Calculated properties

Formula	Space group	Functional	Remark	m_e* [m0]
CaKAs	P4/nmm, no. 129	WC	-	0.23
Zn4MgSe2Te3	I-4m2, no. 119	r²SCAN	-	0.13
InAl2GaP2Sb2	Pm	MS0	-	0.18
HgCdCaF6	Imm2, no. 44	HSE	-	0.51
BiLaK2Se4	P2/m, no. 10	r²SCAN	doubtful: two programs disagree under PBEsol	0.37
RbPdO6Br	P312	r2SCAN+D3(BJ)-ATM	-	1.89
Rb4ZnAs2	R-3m	r²SCAN	-	0.26
Al3GaP2Bi2	C2, no. 5	GGA-PBEsol	-	0.07